DFT results

1. ZrNbO4 [I41md], (110) surface, 7.2 Å film: r2SCAN meta-GGA average nearest-neighbor distance 1.946 Å, film thickness measured between the outermost atomic centers 6.908 Å, shortest interatomic distance d_min 1.874 Å
2. Ag2Pd [Pnma], (001) surface, film thickness 13.6 Å: r2SCAN meta-GGA average nearest-neighbor distance 2.760 Å, film thickness measured between the outermost atomic centers 11.73 Å, shortest interatomic distance d_min 2.701 Å
3. Y3GeTe2 [P-3m1], (11-20) surface, 8.5 Å film: r2SCAN meta-GGA average nearest-neighbor distance 2.905 Å, film thickness measured between the outermost atomic centers 6.822 Å, shortest interatomic distance d_min 2.761 Å
4. Ag2AlLa8 [C2/m], (110) surface, film thickness 14.8 Å: r2SCAN meta-GGA average nearest-neighbor distance 3.098 Å, film thickness measured between the outermost atomic centers 14.41 Å, shortest interatomic distance d_min 2.997 Å
5. AuBa2Sb, (110) thin film, about 12 Å thick, orientation given in the ordered crystal's axes, with phosphorus in place of the outermost antimony: GGA-PBEsol average nearest-neighbor distance 3.282 Å, geometric thickness (center to center of the outermost atoms) 8.329 Å, separation between a replacement atom and the closest atom in the rest of the thin film 3.203 Å
6. AsBiHf4P2 [P-6m2], (11-20) surface, film thickness 7.5 Å: r2SCAN meta-GGA average nearest-neighbor distance 2.570 Å, film thickness measured between the outermost atomic centers 6.569 Å, shortest interatomic distance d_min 2.472 Å
7. SrLaZn2Si2 [P-3m1], (11-20) surface, 6.3 Å film: r2SCAN meta-GGA average nearest-neighbor distance 2.668 Å, film thickness measured between the outermost atomic centers 4.481 Å, shortest interatomic distance d_min 2.392 Å
8. Au2CaMg [P4/mmm], (110) surface, film thickness 4.8 Å: r2SCAN meta-GGA average nearest-neighbor distance 2.819 Å, film thickness measured between the outermost atomic centers 2.749 Å, shortest interatomic distance d_min 2.743 Å
9. KAsF6 [C2/m], (001) surface, 4.2 Å film: HSE06 hybrid DFT average nearest-neighbor distance 1.854 Å, film thickness measured between the outermost atomic centers 2.032 Å, shortest interatomic distance d_min 1.735 Å
10. NbPt3Ti2 [Imma], (001) surface, film thickness 11.8 Å: r2SCAN meta-GGA average nearest-neighbor distance 2.742 Å, film thickness measured between the outermost atomic centers 10.10 Å, shortest interatomic distance d_min 2.707 Å
11. Mo2NbTi [Fm-3m], (110) surface, film thickness 8.9 Å: r2SCAN meta-GGA average nearest-neighbor distance 2.682 Å, film thickness measured between the outermost atomic centers 6.641 Å, shortest interatomic distance d_min 2.646 Å
12. Sc2TiZn3 [P4/mmm], (110) surface, film thickness 13.7 Å: r2SCAN meta-GGA average nearest-neighbor distance 2.757 Å, film thickness measured between the outermost atomic centers 11.74 Å, shortest interatomic distance d_min 2.647 Å
13. C2NbTa2W [P3m1], (11-20) surface, film thickness 6.2 Å: r2SCAN meta-GGA average nearest-neighbor distance 2.101 Å, film thickness measured between the outermost atomic centers 4.680 Å, shortest interatomic distance d_min 2.038 Å
14. HfNTi2 [Cmmm], (100) surface, film thickness 4.6 Å: r2SCAN meta-GGA average nearest-neighbor distance 2.105 Å, film thickness measured between the outermost atomic centers 2.552 Å, shortest interatomic distance d_min 2.047 Å
15. Li2O3Zr [Cmmm], (010) surface, film thickness 9.5 Å: HSE06 hybrid DFT average nearest-neighbor distance 2.011 Å, film thickness measured between the outermost atomic centers 7.465 Å, shortest interatomic distance d_min 1.902 Å
16. InPd4Sb3, (010) thin film, about 11 Å thick, orientation given in the ordered crystal's axes, with phosphorus in place of the outermost antimony: GGA-PBEsol average nearest-neighbor distance 2.543 Å, geometric thickness (center to center of the outermost atoms) 9.811 Å, separation between a replacement atom and the closest atom in the rest of the thin film 2.270 Å
17. TaNbW4 [P-3m1], (11-20) surface, 6.8 Å film: r2SCAN meta-GGA average nearest-neighbor distance 2.714 Å, film thickness measured between the outermost atomic centers 4.692 Å, shortest interatomic distance d_min 2.691 Å
18. ErSeO3Cl [Pnma], (010) surface, 6.9 Å film: GGA-PBEsol average nearest-neighbor distance 1.952 Å, film thickness measured between the outermost atomic centers 5.987 Å, shortest interatomic distance d_min 1.697 Å
19. Ag2NiZn5 [I4/mmm], (100) surface, film thickness 6.0 Å: r2SCAN meta-GGA average nearest-neighbor distance 2.536 Å, film thickness measured between the outermost atomic centers 4.569 Å, shortest interatomic distance d_min 2.415 Å
20. Ba3CaMg [Cmcm], (001) surface, film thickness 6.2 Å: r2SCAN meta-GGA average nearest-neighbor distance 3.680 Å, film thickness measured between the outermost atomic centers 3.470 Å, shortest interatomic distance d_min 3.560 Å
21. Ge10Mo4W [Fmmm], (001) surface, film thickness 11.7 Å: r2SCAN meta-GGA average nearest-neighbor distance 2.592 Å, film thickness measured between the outermost atomic centers 9.507 Å, shortest interatomic distance d_min 2.546 Å
22. AuNb5 [Cmmm], (100) surface, film thickness 9.2 Å: r2SCAN meta-GGA average nearest-neighbor distance 2.776 Å, film thickness measured between the outermost atomic centers 7.064 Å, shortest interatomic distance d_min 2.739 Å
23. Ag4Au4Pt [I4/mmm], (100) surface, film thickness 8.5 Å: r2SCAN meta-GGA average nearest-neighbor distance 2.789 Å, film thickness measured between the outermost atomic centers 7.058 Å, shortest interatomic distance d_min 2.768 Å
24. PdPtSe2Te2 [Pc], (010) surface, film thickness 6.5 Å: r2SCAN meta-GGA average nearest-neighbor distance 2.575 Å, film thickness measured between the outermost atomic centers 5.124 Å, shortest interatomic distance d_min 2.533 Å